Computed values

When the reaction Ga(CO)* + 3 F* → Ga vacancy + GaF3(CO)(g) at a top Ga atom (originally bonded to 5 F) on GaF3(01-12) at its fivefold site (2.01 nm² cell) is calculated with r²SCAN+rVV10 (remark: not checked against measurements), the energy cost of releasing the etch product from the surface into the gas phase is 5.14 eV.